Mg2HgZnTe4 (Pm), neutral Mg vacancy (VMg) (site 1 of 2), supercell size: 32 atoms, reference: pure elements; PBEsol; E_form: 3.4 eV
CdSnSe2 (P-1), neutral Cd-on-Sn antisite (site 2 of 2), 24-atom cell, from the pure elements; rev-vdW-DF2 (remark: doubtful: it includes the strain energy of another functional's geometry); E_form: -0.2 eV
W3Mo4 (I4/mmm), neutral W vacancy (VW) (next to 4 Mo and 4 W), 35-site supercell, μ_W at the W-rich limit; SCAN+rVV10 (remark: doubtful: it includes the strain energy of another functional's geometry); E_form: 3.6 eV
CaRu2O6 (P-31m), neutral Ca-on-Ru antisite (CaRu), supercell size: 27 atoms, reference: pure elements; BLYP (remark: doubtful: it includes the strain energy of another functional's geometry); E_form: -1.7 eV
Nb6WC2N5 (P1), neutral N vacancy (VN) (site 5 of 5), supercell size: 28 atoms, reference: pure elements; MACE-MPA-0 (machine-learned potential); E_form: 3.0 eV
MgCd2Zn5O8 (Pm), neutral native O interstitial (O_i), supercell size: 32 atoms, reference: pure elements; SevenNet-l3i5 (machine-learned potential); E_form: 1.7 eV
Ga4AlSb5 (I-4), neutral Sb vacancy (VSb) (next to 4 Ga), supercell size: 30 atoms, reference: pure elements; PBEsol (remark: doubtful); E_form: 2.9 eV
TiWP2 (P-3m1), neutral Ti vacancy (VTi), supercell size: 36 atoms, reference: pure elements; r2SCAN+SOC; E_form: 3.4 eV
RbLi2YCl6 (R-3), neutral native Cl interstitial (Cl_i), supercell size: 40 atoms, reference: pure elements; HSE06 (remark: doubtful: it includes the strain energy of another functional's geometry); E_form: 1.0 eV
Cs2PdH2 (Pnnm), neutral H vacancy (VH), supercell size: 30 atoms, reference: pure elements; LDA (remark: doubtful: it includes the strain energy of another functional's geometry); E_form: 1.6 eV
half-Heusler HfRhAs (F-43m), neutral native Rh interstitial (Rh_i), supercell size: 24 atoms, reference: pure elements; PBEsol; E_form: 1.8 eV
HfRhPdSn (F-43m), neutral Pd vacancy (VPd), supercell size: 32 atoms, reference: pure elements; optB86b-vdW (remark: doubtful: it includes the strain energy of another functional's geometry); E_form: 0.9 eV
Pd3ZnO6 (Cmmm), neutral native Zn interstitial (Zn_i), supercell size: 40 atoms, reference: pure elements; PET-OMat-S (machine-learned potential); E_form: 0.7 eV
In3AlAs2Sb2 (P1), neutral Sb-on-In antisite (SbIn) (site 2 of 3), supercell size: 32 atoms, reference: pure elements; r2SCAN (remark: doubtful); E_form: 1.8 eV
Zr4CoAg (P4/mmm), neutral Ag vacancy (VAg), supercell size: 24 atoms, reference: pure elements; PBEsol; E_form: 1.6 eV
Li14MnCuO9 (P3), neutral Li vacancy (site 4 of 6), 25-atom cell, from the pure elements; r2SCAN (remark: doubtful: it includes the strain energy of another functional's geometry); E_form: 2.3 eV
Hf2Zr2O (P4/mmm), neutral Hf vacancy (VHf) (12-fold site), supercell size: 40 atoms, reference: pure elements; HSE06 (remark: doubtful: it includes the strain energy of another functional's geometry); E_form: 2.9 eV
Ag12Zn3Ga (P4/mmm), neutral Zn vacancy (VZn) (site 2 of 2), supercell size: 32 atoms, reference: pure elements; r2SCAN; E_form: 0.6 eV
Ti4VCrN6 (C2/m), neutral Ti vacancy (Vac_Ti) (site 2 of 2), supercell size: 24 atoms, reference: pure elements; PBEsol (remark: doubtful); E_form: 3.5 eV
Li2PbGeS3Se (Cm), neutral Se-on-Pb antisite, 32-atom cell, from the pure elements; PBEsol; E_form: 2.1 eV
ZrTiPd14 (P4/mmm), neutral Pd vacancy (VPd) (site 4 of 5), supercell size: 32 atoms, reference: pure elements; PBEsol; E_form: 1.7 eV
RhCu2In (I-4m2), neutral Cu-on-Rh antisite (CuRh), supercell size: 32 atoms, reference: pure elements; r2SCAN; E_form: 0.7 eV
CsAgZrF6 (P312), neutral native F interstitial (F_i), supercell size: 27 atoms, reference: pure elements; SevenNet-l3i5 (machine-learned potential); E_form: -1.5 eV
Fe5Co6Si (Immm), neutral Co vacancy (14-fold site), 24-atom cell, from the pure elements; HSE06 (remark: doubtful: it includes the strain energy of another functional's geometry); E_form: 2.4 eV
Zr2VSi2 (P4/mbm), neutral V-on-Si antisite, 30-atom cell, from the pure elements; r2SCAN; E_form: 3.5 eV
Ga6P3AsSb2 (P3m1), neutral Ga vacancy (VGa) (site 4 of 6), supercell size: 36 atoms, reference: pure elements; PET-OMat-S (machine-learned potential); E_form: 3.6 eV
Sc8Te (P-62m), neutral Sc vacancy (VSc) (11-fold site), 27-site supercell, μ_Sc at the Sc-rich limit; PET-OMAD-S (machine-learned potential); E_form: 1.6 eV
IrAsTe (P2_1/c), neutral Ir vacancy (VIr), supercell size: 24 atoms, reference: pure elements; r2SCAN; E_form: 3.4 eV
BeZnTe2 (Pmc2_1), neutral Kr interstitial defect (Kr_i), supercell size: 32 atoms, reference: pure elements; r2SCAN; E_form: 4.1 eV
Al4HfZr2C6 (R-3m), neutral Al-on-Hf antisite (AlHf), supercell size: 52 atoms, reference: pure elements; HSE06 (remark: doubtful: it includes the strain energy of another functional's geometry); E_form: 4.4 eV
HfIrGe (Pnma), neutral Hf vacancy (VHf), supercell size: 24 atoms, reference: pure elements; PBEsol; E_form: 3.1 eV
Ag2HgGeS2Te2 (Fmm2), neutral Hg vacancy, 32-atom cell, from the pure elements; r2SCAN+SOC (remark: doubtful: it includes the strain energy of another functional's geometry); E_form: 0.8 eV